Within r2SCAN, the (001) face of Au₇Pd in I4/mmm is found to have an E_surf of 1.08 J m-2.
NbAc₂LiO₆ in P2₁/c was studied in r2SCAN, where its shear modulus G equals 58 GPa and its modulus of elasticity equals 143 GPa.
Within r2SCAN+rVV10, MoZn₃O₆ in P-42₁m is found to have a V/N of 11.6 A^3/atom.
Ga₄Be₃Si₃B₂N₁₂ in Pc was studied in HSE06, where its magnetization M equals 0.00 μB/atom.
Within r2SCAN+rVV10, La₃CTe in Pm-3m is found to have a V/N of 27.3 A^3/atom.
Mo₆ThS₈ in R-3 was studied in r2SCAN, where its V/N equals 18.4 A^3/atom.
Ga₄PtIr₂K in P4/mmm was studied in r2SCAN, where its V/N equals 18.6 A^3/atom.
MgPb₂Se₃ in P2₁/m was studied in HSE06, where its calculated min. direct gap equals 1.53 eV and its calculated band gap with SOC equals 0.73 eV.
Within r2SCAN, the (0001) surface of Zr2PbN in P63/mmc is found to have a non-dissociative H₂O adsorption energy with the r2SCAN functional of -0.81 eV.
The (001) face of zirconium monotelluride in P4/nmm was studied in r2SCAN, where its E_surf equals 0.09 J m-2.
Within r2SCAN, Si₄₁C₃₉ in P-4 is found to have an E_form of -0.25 eV/atom.
Within r2SCAN+rVV10, Cs2Cu2TiGeO6 in P2/c is found to have a B_0 of 45 GPa.
Within r2SCAN, CdAuMn in I4mm is found to have a V/N of 17.9 A^3/atom.
The (20-1) face of Ta₆Fe₂Ba₃O₂₁ in C2/c was studied in r2SCAN+U, where its E_surf equals 0.99 J m-2.
The (11-20) surface of Hf2Ru5Ga2 in P-3m1 was studied in r2SCAN, where its E_vac − E_F equals 4.47 eV.
GaCr₄B₄ in Pmmn was studied in r2SCAN, where its magnetization M equals 0.00 μB/atom.
Within r2SCAN, a dilute Cm solute in Au₂Ag in Immm is found to have a heat of solution of Cm on Ag's site of -1.70 eV, a heat of solution of Cm on Ag's site at saturation of 1.01 eV, a change of volume by one atom of Cm on Ag's site of 12.5 Å³ and a binding energy of Cm on Ag's site with a vacancy of 0.37 eV.
The (21-30) face of Ta₄SnO₁₁ in P6₃22 was studied in r2SCAN, where its E_surf equals 1.16 J m-2.
SRO in C2/m was studied in r2SCAN, where its ρ_calc equals 6.11 g/cm3, its signed distance to the hull of all other phases (positive above) equals 37 meV per atom, its atomisation energy per atom equals 5.34 eV/atom and its density of states at the Fermi level equals 0.22 per eV per atom. In experiments on SrRuO3 (orthorhombic, Pnma), the density is 6.484 g/cm³.
Ni₁₂Mg₁₁AgO₂₄ in Cm was studied in r2SCAN+U, where its V/N equals 9.3 A^3/atom.
RuZn₈Mg₃₁O₄₀ in Cmmm was studied in r2SCAN, where its magnetization M equals 0.00 μB/atom.
InGa15As16 in P3m1 was studied in HSE06, where its calculated band gap with SOC equals 1.09 eV.
Within HSE06 (on a learned potential's structures, which DFT didn't relax again where its forces were small, with any size correction from that potential's own relaxations, and in HSE06's lattice), quartz-type germanium dioxide (ion: H, by: interstitial, directions: 3) is found to have an energy barrier for interstitial hydrogen migration in three dimensions with the HSE06 hybrid functional of 0.35 eV.
Within PBEsol, WGaK₃N₄ in Pnna is found to have a V/N of 18.4 A^3/atom.